Calculated properties

When a neutral Co vacancy in Fe2CoSnN (space group P4/mmm) (30-atom cell) is calculated with PBEsol+DMFT, the largest lasting moment of a d shell in the paramagnet is 1.442 μB and the largest instantaneous moment of a d shell is 2.158 μB.